When the reaction Si-O + NH3 → Si-NH2 + H-O of one molecule with one Si-O bond in amorphous Hf2Si2O5N2 (at one 1.61 Å bond picked for a low product, with the attacked Si bonded to 3 O and 1 N, and the leaving O to 1 Si and 1 Hf at an angle of 97° to the bond) is calculated with PBE0-D3(BJ) on r2SCAN+rVV10 geometries (remark: a learned potential made the glass), the calculated zone-centre energy gap of the cell prior to the molecule's arrival is 5.32 eV, the calculated supercell band gap at Γ with the unreacted molecule nearby is 5.32 eV and the calculated cell bandgap at the Γ point after the reaction is 5.19 eV.
We ran PBE0-D3(BJ) on r2SCAN+rVV10 geometries on the reaction Ge-Ge + H2 → Ge-H + H-Ge of one molecule with one Ge-Ge bond in GeSe in non-crystalline form (at one 2.52 Å bond picked as typical, with the attacked Ge bonded to 4 Ge, and the leaving Ge to 2 Se and 2 Ge at angles of 85°, 114° and 120° to the bond) (remark: a learned potential made the glass; the highest of 3 saddles) and found that its calculated E$_{LUMO}$ − E$_{HOMO}$ at Γ for the TS cell is 1.93 eV.
We ran r2SCAN+rVV10 on the reaction Ge-S + HBr → Ge-Br + H-S of one molecule with one Ge-S bond in GeS$_{2}$ in non-crystalline form (attack on the Ge of an GeS4 unit at one 2.21 Å bond chosen for a low saddle point, leaving S shared by 2 Ge with a bridging angle of 99°) (remark: a learned potential made the glass; the attacked bond doesn't fully break) and found that its calculated E$_{LUMO}$ − E$_{HOMO}$ at Γ for the TS cell is 1.92 eV and its calculated cell bandgap at the Γ point after the reaction is 1.74 eV.